{"compound": "Hf3Ti5N8", "space_group": "P2/m", "system": "+3% biaxial strain in the (001) plane", "method": "r²SCAN", "unit-cell parameter a [Å]": 5.512, "lattice parameter b [Å]": 3.180, "c lattice constant [Å]": 9.972, "density [g cm⁻³]": 8.564, "mean nearest-neighbour distance [Å]": 2.177, "shortest center-to-vertex distance in the Ti coordination polyhedron [Å]": 2.131}
{"compound": "orthorhombic SnWO5", "space_group": "Pmc21", "system": "-2% [001] uniaxial strain", "method": "r²SCAN", "unit-cell parameter a [Å]": 3.436, "lattice parameter b [Å]": 11.89, "c lattice constant [Å]": 5.327, "density [g cm⁻³]": 5.836, "mean nearest-neighbour distance [Å]": 1.845, "shortest center-to-vertex distance in the O coordination polyhedron [Å]": 1.709}
{"compound": "TlScS2", "space_group": "P63/mmc", "system": "-1% biaxial strain in the (0001) plane", "method": "GGA-PBEsol", "atomic volume [Å3/atom]": 21.9}
{"compound": "rhombohedral ordered Cd0.5Zn0.5SnO3", "space_group": "R3", "system": "-1.5% [11-20] uniaxial strain", "method": "DFT-LDA", "total energy per atom referenced to zero strain [meV per atom]": 1.617, "longitudinal stress in uniaxial tension (+) or compression (−) [GPa]": -2.861}